First-principles data

According to MACE-MPA-0 (machine-learned potential), AlSc$_{2}$Y$_{2}$N$_{5}$ [Cm] has a shear modulus (Hill average) of 92.11 GPa, a Young's modulus (Hill average) of 231.7 GPa and a Poisson's ratio (Hill average) of 0.258. According to DFT (PBEsol), AlAg [R$\bar{3}$m] (remark: doubtful) has a mean Fermi velocity of 8.475 10⁵ m/s.